Calculated properties

r²SCAN run on amorphous Ga-Zn-O with Ga:Zn = 1:2, O atom (bonded to 4 Zn; 3.05 Å from the defect) at an O vacancy (charge 0; the missing O was bonded to 4 Zn; nearest metals Zn at 1.5 Å, Zn at 1.5 Å, Zn at 1.8 Å, Ga at 2.9 Å and Zn at 3.0 Å) (remark: not checked against measurements; a learned potential made the glass; with the core hole its sign may differ) finished: O 1s binding energy shift in the initial-state approximation, relative to the O mean in the pristine film = -0.09 eV, initial-state contribution to the O 1s binding energy shift, referenced to the same atom with no defect present = -0.19 eV
r²SCAN run on amorphous In-Ga-Zn oxide (In:Ga:Zn = 1:3:6), O atom (bonded to 1 In and 2 Ga; to 1 In, 2 Ga and 1 Zn without the defect; 2.38 Å from the defect) at an O vacancy (charge +2; the missing O was bonded to 1 Ga and 3 Zn; nearest metals Zn at 2.1 Å, Zn at 2.4 Å, Ga at 2.5 Å, Ga at 2.9 Å and Zn at 3.2 Å) (remark: not checked against measurements; a learned potential made the glass; the structure isn't a minimum in HSE06; includes a lasting rearrangement of the glass; without the cell's charged background, about 0.2 eV higher per unit of positive charge; with the core hole its sign may differ) finished: O 1s binding energy shift in the initial-state approximation, relative to the O mean in the pristine film = 0.02 eV, initial-state contribution to the O 1s binding energy shift, referenced to the same atom with no defect present = -0.28 eV
r²SCAN run on InGaZnO4 (amorphous), O atom (bonded to 2 In and 2 Zn; 3.15 Å from the defect) at an O vacancy (charge +2; the missing O was bonded to 3 In and 1 Zn; nearest metals In at 2.2 Å, In at 2.4 Å, Zn at 2.5 Å, In at 2.5 Å and Zn at 3.1 Å) (remark: not checked against measurements; a learned potential made the glass; without the cell's charged background, about 0.2 eV higher per unit of positive charge; with the core hole its sign may differ) finished: O 1s binding energy shift in the initial-state approximation, relative to the O mean in the pristine film = 0.37 eV, initial-state contribution to the O 1s binding energy shift, referenced to the same atom with no defect present = 0.45 eV
r²SCAN run on amorphous In-Zn oxide (In:Zn = 1:1), O atom (bonded to 1 In and 3 Zn; 3.16 Å from the defect) at an O vacancy (charge +2; the missing O was bonded to 3 In and 1 Zn; nearest metals Zn at 2.1 Å, In at 2.2 Å, In at 2.5 Å, In at 2.7 Å and Zn at 3.4 Å) (remark: not checked against measurements; a learned potential made the glass; without the cell's charged background, about 0.2 eV higher per unit of positive charge; with the core hole its sign may differ) finished: O 1s binding energy shift in the initial-state approximation, relative to the O mean in the pristine film = 0.09 eV, initial-state contribution to the O 1s binding energy shift, referenced to the same atom with no defect present = 0.08 eV